| Crystal | Space group | Functional | Calculated band gap Eg [eV] |
|---|---|---|---|
| InAu2Sc2 | #127 | r2SCAN meta-GGA | 0.00 |
| Cu2K6O5 | #12 | HSE06 hybrid DFT | 2.81 |